Calculated properties

Formula  Space group  Case  Functional  Remark  Surface energy [J/m2]
ordered AgTe0.5S1.5(010)  Cc  film thickness 17.0 Å  r2SCAN+D3(BJ)-ATM+SOC  doubtful: it includes the strain energy of another functional's geometry  0.41
Nb-Mo compound Nb7Mo  I4/mmm  (100)-oriented surface, film thickness 9.2 Å  DFT (PBEsol)  -  2.39
YNbSi  P4/nmm  (100) surface, 9.9 Å film  r2SCAN meta-GGA  -  1.88
Ti-Nb compound TiNb10  C2/m  (001)-oriented surface, film thickness 6.2 Å  r2SCAN meta-GGA  -  2.54
Nb2B3  Cmcm  (001) surface, 4.7 Å film  PET-OMat-S (machine-learned potential)  -  3.16
Y-Sc-Cu compound Y4ScCu5  P4/mmm  (110)-oriented surface, film thickness 4.8 Å  HSE06 hybrid DFT  doubtful: it includes the strain energy of another functional's geometry  1.13
Y-Mn-Sn compound Y6MnSn2  P-62m  (10-10)-oriented surface, film thickness 7.0 Å  MACE-MPA-0 (machine-learned potential)  -  0.92
galena (lead sulfide)  Fm-3m  (110)-oriented surface, film thickness 10.4 Å  MACE-MPA-0 (machine-learned potential)  -  0.37